First-principles data

Q: What does B3LYP-D4/C-PCM give for the first intermediate in the aqueous cleavage of the Ti-N bond of Ti(OH)3-NH2 (a cluster model of the oxidised surface of a nitride of Ti) by H3PO4 (3 further explicit waters, etchant at 1 mol/L, a path on which the metal first binds the new group; at this point: with the bond whole and a new group other than water on the metal)?
A: The Ti-N distance (bond to the leaving group) is 2.196 Å.

Task: estimate the r2SCAN-D4/SMD//B3LYP-D4 result for Ge–Ge bond cleavage by water in the Ge cluster model GeH(GeH3)2-GeH3 in the aqueous phase (direct mechanism in pure water, no adduct, 3 extra explicit H2O) (remark: this method missed its lab check; no saddle was found, so a constrained structure stands in for it).
Answer: Gibbs energy of the first transition state relative to the separated reactants (Ge-O forms, Ge-Ge breaks and H transfer, 25 °C) 175.7 kJ/mol

Task: estimate the r2SCAN-D4//ωB97X-D3(BJ) result for the gas-phase dissociative ionization e⁻ + AlMe2(nPr) → AlMe(nPr) + CH3⁺ + 2 e⁻ (remark: not checked against measurements).
Answer: thermochemical threshold energy at 0 K 13.41 eV

Task: estimate the RPBE//rev-vdW-DF2 result for the reaction CH2* → CH* + H* on W(110).
Answer: activation barrier from the adsorbed reactant 0.15 eV